Simulation summary

RuH(PF3)2* dissociation to Ru(PF3)2* + H* over the Ru/Si-terminated CsCl-type RuSi(110) slab by rev-vdW-DF2 -> Ru-H distance in the transition state (breaking bond) 2.87 Å, magnitude of the transition state's imaginary frequency (rigid slab) 73 cm-1, net Bader charge on the adsorbate in the transition state -0.77 e, zero-point correction to the forward barrier -0.08 eV
CHCHCHCHCHO* + O* -> CHCHCCHCHO* + OH* on Cu (111) by rev-vdW-DF2 -> C-H distance in the transition state (breaking bond) 1.41 Å, H-O distance in the transition state (forming bond) 1.28 Å, magnitude of the transition state's imaginary frequency (rigid slab) 1498 cm-1, net Bader charge on the adsorbate in the transition state -1.73 e, zero-point correction to the forward barrier -0.14 eV
gas-phase reaction In(iPr-fmd)3 + NH3 → In(NH2)(iPr-fmd)2 + HiPr-fmd, iPr-fmd: N,N'-diisopropylformamidinato by PBE0-D3(BJ) -> magnitude of the transition state's imaginary frequency 747 cm-1, N-H distance in the transition state (breaking bond) 1.355 Å, In-N distance in the transition state (breaking bond) 3.392 Å, N-H distance in the transition state (forming bond) 1.208 Å, In-N distance in the transition state (forming bond) 2.185 Å
Ir(111), with a quarter layer of O in fcc hollows (2×2), O atom (in OH; bonded to H, and to Ir of the surface) of reacted acetic acid (split into C2H3O (on Ir and O) and OH (on Ir)), coverage 0.98 per nm² by PBEsol ΔSCF on r2SCAN+rVV10 geometries (remark: not checked against measurements; other products may be lower) -> core-level O 1s binding-energy shift (relative to O bonded to H and C in gaseous AcOH, after adding the adsorbate-free surface's work function) -4.67 eV